Ru(0001) (clean surface), C atom (in C2H5Ga; bonded to 2 H, C and Ga) of reacted GaEt3 (split into C2H5Ga (on Ru) and 2 × C2H5 (on Ru)), surface coverage 0.99 nm⁻² | PBEsol ΔSCF on r2SCAN+rVV10 geometries (remark: its lab check passed, but had no case like this; other products may be lower) | C 1s binding energy (referenced to the Fermi level, calibrated to one measured line): 283.88 eV
α-cristobalite SiO2(101) surface with 2.4 OSi(CH3)3 and 2.4 OH groups per nm², surface C atom (bonded to 3 H, and to C of the adsorbate; 1.8 Å below the adsorbate-free surface's top heavy atom) beside reacted acetone (turned into C4H9O (with CH3 from the slab, on Si)), surface coverage 0.61 nm⁻² | HSE06 ΔSCF on r2SCAN+rVV10 geometries (remark: its lab check passed, but had no case like this; one of several forms of this termination; other products may be lower) | carbon 1s ionisation energy referred to the adsorbate-free surface's vacuum level after calibration against a single measured line: 288.96 eV
Si(100)-(2×1):H,OH with one of each on every dimer and all OH along the same edge of the row, C atom (in C9H24HfN3; bonded to 3 H and N; one of 3 alike) of the adsorbed product of the step O-H* + Hf(NEtMe)4 → O-Hf(NEtMe)3* + HNEtMe, surface coverage 0.85 nm⁻² | HSE06 ΔSCF on r2SCAN+rVV10 geometries (remark: its lab check passed, but had no case like this; the product may have lower forms) | carbon 1s ionisation energy referred to the adsorbate-free surface's vacuum level after calibration against a single measured line: 290.53 eV
bare Ir(111), C atom (bonded to 3 C and Ru; one of 2 alike) of intact adsorbed Ru(EtCp)2, coverage 0.98 per nm² | RPBE ΔSCF on r2SCAN+rVV10 geometries (remark: its lab check passed, but had no case like this; partly dissociated, with a bond stretched by over 18%; at best metastable, as a reacted form is lower; the hole is probably overscreened in this small cell; a charge-transfer final state, so the main line may lie higher) | C 1s binding energy (referenced to the Fermi level, calibrated to one measured line): 285.34 eV
pristine (0001) facet of α-phase Al2O3, C atom (bonded to 3 H and C) of intact adsorbed EtOH, surface coverage 0.73 nm⁻² | r2SCAN ΔSCF on r2SCAN+rVV10 geometries | carbon 1s ionisation energy referred to the adsorbate-free surface's vacuum level after calibration against a single measured line: 290.52 eV
bare monoclinic HfO2(-111), C atom (bonded to H, N and C; one of 2 alike) of intact adsorbed pyridine, coverage 0.76 per nm² | r2SCAN ΔSCF on r2SCAN+rVV10 geometries (remark: its lab check passed, but had no case like this) | carbon 1s ionisation energy referred to the adsorbate-free surface's vacuum level after calibration against a single measured line: 291.43 eV
clean (110) surface of NiAl, C atom (bonded to 3 H and N; one of 8 alike) of intact adsorbed Hf(NMe2)4, surface coverage 1.08 nm⁻² | RPBE ΔSCF on r2SCAN+rVV10 geometries (remark: its lab check passed, but had no case like this) | C 1s binding energy (referenced to the Fermi level, calibrated to one measured line): 285.34 eV
Rh(111) (clean surface), C atom (in C5H5; bonded to H and 2 C, and to Rh of the surface; one of 5 alike) of the adsorbed product of the step RuCp2 → Ru(C5H5)* + C5H5*, surface coverage 1.01 nm⁻² | r2SCAN ΔSCF on r2SCAN+rVV10 geometries (remark: its lab check passed, but had no case like this; the product may have lower forms) | C 1s binding energy (referenced to the Fermi level, calibrated to one measured line): 284.21 eV
gaseous N,N'-dimethylacetamidine (HMe-amd), C atom (bonded to 3 H and C), in the isolated-molecule limit | PBEsol ΔSCF on r2SCAN+rVV10 geometries | vacuum-referenced C 1s core-level binding energy calibrated against one experimental peak: 290.91 eV | C 1s XPS peak shift in binding energy, referenced to C with 4 bonded H neighbours in CH4 vapour: 0.07 eV
bare RuAl(110), C atom (in C4F3; bonded to 2 F and C) of reacted hexafluorobutadiene (split into 3 × F (on Al and Ru) and C4F3 (on Al and Ru)), coverage 1.00 per nm² | RPBE ΔSCF on r2SCAN+rVV10 geometries (remark: its lab check passed, but had no case like this; other products may be lower) | C 1s binding energy (referenced to the Fermi level, calibrated to one measured line): 287.89 eV
Mo(110) (clean surface), C atom (bonded to H, N and C, and to Mo of the surface; one of 2 alike) of intact adsorbed pyrrole, surface coverage 0.89 nm⁻² | RPBE ΔSCF on r2SCAN+rVV10 geometries (remark: its lab check passed, but had no case like this) | C 1s binding energy (referenced to the Fermi level, calibrated to one measured line): 284.78 eV
AlN(10-10) slab with each top Al terminated by a single OH and each top N by a single H, C atom (in C3H9Si; bonded to 3 H and Si; one of 3 alike) of the adsorbed product of the step O-H* + SiMe3(NMe2) → O-SiMe3* + HNMe2, surface coverage 1.08 nm⁻² | r2SCAN ΔSCF on r2SCAN+rVV10 geometries (remark: its lab check passed, but had no case like this; the surface is metastable, as it has a lower form; the product may have lower forms) | carbon 1s ionisation energy referred to the adsorbate-free surface's vacuum level after calibration against a single measured line: 288.79 eV
W(110) (clean surface), C atom (in C2H6Al; bonded to 3 H and Al, and to W of the surface) of the adsorbed product of the step AlMe3 → AlMe2* + Me*, surface coverage 0.88 nm⁻² | PBEsol ΔSCF on r2SCAN+rVV10 geometries (remark: its lab check passed, but had no case like this; the product may have lower forms) | C 1s binding energy (referenced to the Fermi level, calibrated to one measured line): 283.56 eV
gaseous tetrakis(tert-butoxo)titanium (Ti(OtBu)4), C atom (bonded to O and 3 C; one of 4 alike), in the isolated-molecule limit | r2SCAN ΔSCF on r2SCAN+rVV10 geometries | vacuum-referenced C 1s core-level binding energy calibrated against one experimental peak: 291.73 eV | C 1s XPS peak shift in binding energy, referenced to C with 4 bonded H neighbours in CH4 vapour: 0.89 eV | C 1s initial-state shift vs. C bound to 4 H in CH4(g): 2.23 eV | C 1s final-state shift (screening part only) vs. C bonded to 4 H in CH4(g): -1.34 eV
(-111)-oriented monoclinic ZrO2 after surface hydroxylation (4.5 × 10¹⁴ OH/cm² in bridging sites), C atom (bonded to 2 C and O) of intact adsorbed acetylacetone (enol), surface coverage 0.75 nm⁻² | HSE06 ΔSCF on r2SCAN+rVV10 geometries (remark: its lab check passed, but had no case like this; at best metastable, as a reacted form is lower; a bond of the surface opens) | carbon 1s ionisation energy referred to the adsorbate-free surface's vacuum level after calibration against a single measured line: 291.68 eV
Co(0001) (clean surface), C atom (bonded to 3 H and N; one of 4 alike) of intact adsorbed SiMe2(NMe2)2, surface coverage 1.19 nm⁻² | PBEsol ΔSCF on r2SCAN+rVV10 geometries (remark: its lab check passed, but had no case like this; the hole is probably overscreened in this small cell) | C 1s binding energy (referenced to the Fermi level, calibrated to one measured line): 285.70 eV
gaseous 1-dimethylamino-2-methyl-2-propanol (Hdmamp), C atom (bonded to 3 H and N; one of 2 alike), in the isolated-molecule limit | HSE06 ΔSCF on r2SCAN+rVV10 geometries | vacuum-referenced C 1s core-level binding energy calibrated against one experimental peak: 291.39 eV | C 1s XPS peak shift in binding energy, referenced to C with 4 bonded H neighbours in CH4 vapour: 0.55 eV
Cu(111) (clean surface), C atom (bonded to O and Ru) of intact adsorbed tricarbonyl(1,3-cyclohexadiene)ruthenium, surface coverage 1.14 nm⁻² | r2SCAN ΔSCF on r2SCAN+rVV10 geometries (remark: its lab check passed, but had no case like this; at best metastable, as a reacted form is lower) | C 1s binding energy (referenced to the Fermi level, calibrated to one measured line): 286.70 eV
bare (0001)-oriented β-Si3N4 surface, C atom (in CH3; bonded to 3 H, and to Si of the surface; one of 2 alike) of reacted AlMe2Cl (split into Al (on N), 2 × CH3 (on Si) and Cl (on Si)), surface coverage 0.67 nm⁻² | r2SCAN ΔSCF on r2SCAN+rVV10 geometries (remark: its lab check passed, but had no case like this; the surface is metastable, as it has a lower form; other products may be lower) | carbon 1s ionisation energy referred to the adsorbate-free surface's vacuum level after calibration against a single measured line: 289.38 eV
clean (100) surface of TiN, C atom (bonded to 2 H, C and S) of intact adsorbed BuSH, surface coverage 0.86 nm⁻² | r2SCAN ΔSCF on r2SCAN+rVV10 geometries (remark: its lab check passed, but had no case like this; the hole is probably overscreened in this small cell) | C 1s binding energy (referenced to the Fermi level, calibrated to one measured line): 286.51 eV
clean surface of InGaZnO4 in the amorphous phase, C atom (bonded to 2 F and C, and to O of the surface; one of 2 alike) of intact adsorbed hexafluorobutadiene, surface coverage 0.86 nm⁻² | r2SCAN ΔSCF on r2SCAN+rVV10 geometries (remark: its lab check passed, but had no case like this; one small patch, and a learned potential made the glass; a bond of the surface opens) | carbon 1s ionisation energy referred to the adsorbate-free surface's vacuum level after calibration against a single measured line: 296.23 eV
gaseous diethylamine (HNEt2), C atom (bonded to 2 H, N and C; one of 2 alike), in the isolated-molecule limit | RPBE ΔSCF on r2SCAN+rVV10 geometries | vacuum-referenced C 1s core-level binding energy calibrated against one experimental peak: 291.18 eV | C 1s XPS peak shift in binding energy, referenced to C with 4 bonded H neighbours in CH4 vapour: 0.34 eV